Simulation summary

(101) face of alpha-cristobalite (SiO2) bearing 4.9 silicon-bonded CH3 groups per square nanometer, C atom (in C4H12N2Sn, which has no bond to the surface; bonded to 3 H and N; one of 4 alike) of reacted Sn(NMe2)4 (split into C7H21N3Sn (with CH3 from the slab, with no bond to the surface) and C2H6N (on Si)), adsorbed at a surface density of 0.61 × 10¹⁴ per cm² by r²SCAN on r²SCAN+rVV10 geometries (remark: other products may be lower) → Bader charge of C (ground state) 0.40 e, Bader charge of C (with the core hole, counting its charge) -0.75 e, adsorbate's gain of Bader electrons with the core hole (which overstates the charge transfer) 0.10, range of the initial-state C 1s shifts over the like atoms (highest less lowest) 0.16 eV
Ru(0001), with a quarter layer of O in hcp hollows (2×2), C atom (bonded to 3 H and C; 5.5 Å above the adsorbate-free surface's top heavy atom; one of 3 alike) of intact adsorbed Si(OEt)4, coverage 0.99 per nm² by r²SCAN on r²SCAN+rVV10 geometries (remark: the hole is probably overscreened in this small cell; a charge-transfer final state, so the main line may lie higher) → Bader charge of C (with the core hole, counting its charge) -1.19 e, adsorbate's gain of Bader electrons with the core hole (which overstates the charge transfer) 0.66
hydroxylated monoclinic HfO2(001), with 7.6 bridging OH per nm², C atom (in C6H17HfN2O; bonded to 3 H and C; one of 2 alike) of the adsorbed product of the step O-Hf(NEtMe)3* + H2O → O-Hf(NEtMe)2(OH)* + HNEtMe (earlier: Hf(NEtMe)4 binds at O-H and loses NEtMe as HNEtMe), coverage 0.95 per nm² by r²SCAN on r²SCAN+rVV10 geometries (remark: the product may have lower forms) → Bader charge of C (ground state) -0.03 e, Bader charge of C (with the core hole, counting its charge) -1.12 e, adsorbate's gain of Bader electrons with the core hole (which overstates the charge transfer) 0.10, range of the initial-state C 1s shifts over the like atoms (highest less lowest) 0.22 eV